At the GGA-PBEsol level, Mo₄SnPN₂ [P6̄m2, hexagonal] shows a formation energy per atom of -0.30 eV per atom.
At the vdW-DF2 level, La₃HfSc₂Ga₆ [Cmmm, orthorhombic] shows a formation energy per atom of -0.43 eV per atom.
At the OFR2 level, Sr2Ca2AsS2Cl [Imm2] (remark: doubtful: it includes the strain energy of another functional's geometry) shows a formation energy per atom of -2.03 eV per atom.
According to PBEsol+D3, BaGa2Se2Te2 [Cccm] (remark: doubtful: it includes the strain energy of another functional's geometry) has a formation energy per atom of -0.89 eV per atom.
At the r²SCAN level, ordered MgSiAs₁.₅P₀.₅ [C2, monoclinic] shows a formation energy per atom of -0.45 eV per atom.
According to r²SCAN, Ga₄NAs₂Sb [I4̄, tetragonal] has a formation energy per atom of -0.25 eV per atom.
At the r2SCAN-L level, Al4Pt2GaGe [P-6m2] (remark: doubtful: it includes the strain energy of another functional's geometry) shows a formation energy per atom of -0.27 eV per atom.
According to DFT-LDA, La₂FeMo₃C₄ [C222, orthorhombic] (remark: doubtful: it includes the strain energy of another functional's geometry) has a formation energy per atom of 0.12 eV per atom.
At the GGA-PBEsol level, BaAlCu₂ [R3m, rhombohedral] shows a formation energy per atom of -0.13 eV per atom.
According to r2SCAN+D3(BJ)-ATM, Cu₂SnSSe₂ [Cmc2₁, orthorhombic] has a formation energy per atom of -0.36 eV per atom.
According to GGA-PBEsol, CuGa3As2Se2 [P-4m2] has a formation energy per atom of -0.37 eV per atom.
According to r²SCAN, AgPbP [R3m, rhombohedral] has a formation energy per atom of 0.22 eV per atom.
According to r2SCAN+rVV10, ZrNiCu₄ [F4̄3m, cubic] has a formation energy per atom of -0.16 eV per atom.
According to GGA-PBEsol, BeZnSeTe [P3m1, trigonal] has a formation energy per atom of -0.52 eV per atom.
According to r²SCAN, CaGaAlS₄ [Cmcm, orthorhombic] has a formation energy per atom of -1.45 eV per atom.
According to r²SCAN, MgRuPdIn [F4̄3m, cubic] has a formation energy per atom of -0.35 eV per atom.
At the vdW-DF3-opt1 level, InAl₄NAs₄ [R3m, rhombohedral] shows a formation energy per atom of -0.36 eV per atom.
According to optB88-vdW, ordered Mg₀.₁₂₅Cd₀.₈₇₅S₀.₁₂₅Se₀.₈₇₅ [P3m1, trigonal] (remark: doubtful: it includes the strain energy of another functional's geometry) has a formation energy per atom of -0.70 eV per atom.
According to rVV10, As₃S₃O₂ [I4/mmm, tetragonal] has a formation energy per atom of -0.46 eV per atom.
At the r²SCAN level, Ca₂Sc₂Si₂O [I4/mmm, tetragonal] shows a formation energy per atom of -1.50 eV per atom.
According to PBEsol+SOC, KIrS₂ [R3m, rhombohedral] has a formation energy per atom of -0.78 eV per atom.
At the PET-OMat-S (machine-learned potential) level, Sr₄N₂Se [Cmcm, orthorhombic] shows a formation energy per atom of -0.98 eV per atom.
At the TPSS level, Sc2SiS [R-3m] (remark: doubtful: it includes the strain energy of another functional's geometry) shows a formation energy per atom of -1.34 eV per atom.
According to PET-MAD-S 1.6 (machine-learned potential), HfThBr₈ [I4̄m2, tetragonal] has a formation energy per atom of -1.84 eV per atom.
At the SCAN level, SnGe₄C [P3m1, trigonal] shows a formation energy per atom of 0.55 eV per atom.
At the PET-OMat-S (machine-learned potential) level, Hf4InGa [C2/m] shows a formation energy per atom of -0.22 eV per atom.
According to GGA-PBEsol, ordered Sn₀.₂Ge₀.₆Si₀.₂ [Imm2, orthorhombic] has a formation energy per atom of 0.06 eV per atom.
At the r²SCAN level, CaAl₂Se₄ [Cccm, orthorhombic] shows a formation energy per atom of -1.40 eV per atom.
According to DFT-LDA, InGaSe3 [Cc] (remark: doubtful: it includes the strain energy of another functional's geometry) has a formation energy per atom of -0.48 eV per atom.
According to MS-PBEl, MgWRu₂ [P4/mmm, tetragonal] has a formation energy per atom of -0.11 eV per atom.
At the r²SCAN level, InAl3As3P [Pm] shows a formation energy per atom of -0.57 eV per atom.
At the DFT-LDA level, Cd₂Al₂O₅ [R3m, rhombohedral] (remark: doubtful: it includes the strain energy of another functional's geometry) shows a formation energy per atom of -2.28 eV per atom.